Compound	Case	Functional	Remark	⁷¹Ga quadrupole coupling C_Q (eQV_zz/h) [MHz]
amorphous In-Ga-Zn oxide (In:Ga:Zn = 2:1:3)	Ga atom (bonded to 4 O at 1.87 to 1.94 Å), defect-free, quenched sample 4	HSE06 on r²SCAN geometries	such values missed their lab check; a learned potential made the glass	18.4